DFT results

compound  case  method  remark  initial-state O 1s binding-energy shift (relative to its element's mean in the defect-free film) [eV]  initial-state O 1s binding-energy shift (relative to the same atom without the defect) [eV]
amorphous InGaZnO4  O atom (bonded to 2 In, 1 Ga and 1 Zn; 3.65 Å from the defect) at an O vacancy holding one H (charge -1; as H on metal; the missing O was bonded to 1 In and 2 Ga; nearest metals Ga at 1.5 Å, Zn at 1.6 Å, Zn at 2.3 Å, Ga at 2.5 Å and Ga at 3.0 Å)  DFT (r2SCAN)  not checked against measurements; a learned potential made the glass; metals trap two of the electrons, and in HSE06 such forms are almost never as stable as charge +1; without the cell's charged background, about 0.2 eV higher per unit of positive charge; with the core hole its sign may differ  0.06  0.10